Calculated properties

When LuSi (Cmcm, orthorhombic) ((111)-oriented single crystal, current direction [11̄0], completely diffuse boundary scattering at the surfaces) is calculated with r2SCAN + a Boltzmann size-effect model (remark: not checked against measurements; its bulk resistivity comes from a calculation that missed its lab check), the resistivity of a 5 nm wide square wire at 295 K is 122 μΩ cm, the resistivity of a 10 nm wide square wire at 295 K is 76.9 μΩ cm and the resistivity of a 20 nm wide square wire at 295 K is 54.3 μΩ cm.
We ran r2SCAN + SOC + a Boltzmann size-effect model on ε-NiIn (monocrystalline, zero surface specularity, mean over crystallographic orientations) (remark: not checked against measurements; its bulk resistivity comes from a calculation that missed its lab check) and found that its resistivity of a 5 nm wide square wire at 295 K is 74.9 μΩ cm, its resistivity of a 10 nm wide square wire at 295 K is 46.6 μΩ cm, its resistivity of a 20 nm wide square wire at 295 K is 32.0 μΩ cm and its resistivity of a 50 nm wide square wire at 295 K is 22.9 μΩ cm.
When Nb₂SnC MAX phase (monocrystalline, zero surface specularity, mean over crystallographic orientations) is calculated with r2SCAN + SOC + a Boltzmann size-effect model (remark: not checked against measurements; its bulk resistivity comes from a calculation that missed its lab check), the resistivity of a 5 nm wide square wire at 295 K is 46.4 μΩ cm, the resistivity of a 10 nm wide square wire at 295 K is 33.0 μΩ cm, the resistivity of a 20 nm wide square wire at 295 K is 26.4 μΩ cm and the resistivity of a 50 nm wide square wire at 295 K is 22.6 μΩ cm.
We ran r2SCAN + a Boltzmann size-effect model on tetragonal SnP ((110)-oriented single crystal, current in the (110) plane at 90° to [11̄1], completely diffuse boundary scattering at the surfaces) (remark: not checked against measurements; its bulk resistivity comes from a calculation that missed its lab check) and found that its resistivity of a 5 nm wide square wire at 295 K is 107 μΩ cm, its resistivity of a 10 nm wide square wire at 295 K is 66.7 μΩ cm and its resistivity of a 20 nm wide square wire at 295 K is 46.0 μΩ cm.